Simulation summary

pristine copper (100) substrate, surface Cu atom (bonded to 8 Cu, and to C and Mo of the adsorbate; 0.1 Å above the adsorbate-free surface's top heavy atom; one of 4 alike) beside reacted Mo(CO)6 (split into C5MoO5 (on Cu) and CO (on Cu)), surface coverage 0.99 nm⁻² | PBEsol ΔSCF on r²SCAN+rVV10 geometries (remark: its lab check passed, but had no case like this; other products may be lower) | E_B(Cu 2p3/2) (E_F = 0, calibrated to one experimental line) 932.78 eV | Cu 2p3/2 binding energy shift relative to the substrate peak -0.03 eV
RuF adsorbed on Ru/Si-terminated CsCl-type RuSi(110) precovered with 4.1 F per nm², slab cell with a surface area of 0.97 nm² | optB88-vdW//rev-vdW-DF2 (remark: the same calculation in rev-vdW-DF2 missed its lab check on clean surfaces) | ΔE_f (vs. Ru(s), HF(g), H2(g)) 0.58 eV | coverage-induced change in adsorption energy from the clean surface (positive if weaker) -0.16 eV
baddeleyite-type HfO2, Sr–W complex (Sr_Hf–W_Hf), charge 0, atom: Sr with 7 O at 2.27 to 2.49 Å, part of the defect | r²SCAN ΔSCF (remark: such values missed their lab check, which had only other elements) | Sr 3d BE shift referenced to the strontium-on-hafnium defect with charge -2 0.64 eV | initial-state Sr 3d binding-energy shift with respect to the Sr_Hf defect with charge -2 0.64 eV | final-state component of the Sr 3d CLS (vs. Sr_Hf with q = -2) 0.00 eV
zinc-blende GaAs [F-43m], B on Ga's site next to a vacancy of Ga, charge -1, spin 1, about Cs symmetry, nucleus: As with 1 B at 2.16 Å and 3 Ga at 2.49 Å, 3.56 Å from the atom with the most spin | HSE06 (remark: the isotropic part lacks core polarization; in a test radical the isotropic part was over 25% off the all-electron value) | isotropic hyperfine coupling to arsenic-75 17.9 MHz | b(⁷⁵As) (anisotropic hf term, A∥ = a + 2b) 5.95 MHz
reaction Ru(tmm)(CO)3* → Ru(CO)3* + tmm* on Al-terminated RuAl(100) precovered with 14.9 Al per nm², 1.61 nm² cell, tmm: trimethylenemethane | harmonic transition-state theory on r²SCAN+rVV10//rev-vdW-DF2 (remark: the same calculation in rev-vdW-DF2 missed its lab check on clean surfaces' barriers; the surface itself rearranges; an adsorbed state may be short-lived; the barrier may be far too high, as the path may not begin at the reactant's lowest pose; the layer is metastable; the path may rise further; only an estimate, as no saddle converged; may be too fast, as any rise to the separated fragments isn't counted) | 200 °C forward rate constant, log10(k/s⁻¹) 1.0 | 300 °C forward rate constant, log10(k/s⁻¹) 3.2 | 400 °C forward rate constant, log10(k/s⁻¹) 4.7
intact Al–O bond near the interface between Al2O3 and 4H-SiC(0001), 1.3 Å into the amorphous Al2O3 from interface 1, the Si face, (0001), of 4H-SiC against Al2O3, total charge 0, reaction: among the atoms of Al-O + HF, a step that breaks O-H and forms O-H | r²SCAN+rVV10 (remark: one path at one site in one model; a more direct path may be much lower; not checked against measurements) | apparent activation energy relative to the separated neutral site and gas-phase HF -0.03 eV
reaction HCOOH* → HCO* + OH* on Ru(10-15) precovered with 1.2 chd per nm², 1.69 nm² cell, chd: 1,3-cyclohexadiene | harmonic transition-state theory on RPBE//rev-vdW-DF2 (remark: any barrier to entering the layer is left out) | log10 of the probability of reaction per impinging gas molecule at 300 °C, provided the layer does not block it -4.4
gaseous Fe(OH)(Me-amd), name: (N,N'-dimethylacetamidinato)(hydroxo)iron | binary-encounter-Bethe (BEB) theory on G0W0 levels//ωB97X-D3(BJ) (remark: not checked against measurements) | Maxwellian electron-impact ionization rate coefficient at T_e = 2 eV 7.3e-16 m³/s | Maxwellian electron-impact ionization rate coefficient at T_e = 3 eV 4.9e-15 m³/s | Maxwellian electron-impact ionization rate coefficient at T_e = 5 eV 2.9e-14 m³/s | Maxwellian electron-impact ionization rate coefficient at T_e = 10 eV 1.4e-13 m³/s